1. cyclo[C(CH2CH3)CH2CH2CH2CH] adsorbed on Rh(111): rev-vdW-DF2 d(C_ads–Rh_surf), shortest 2.18 Å, maximum C–C bond distance in the adsorbate 1.53 Å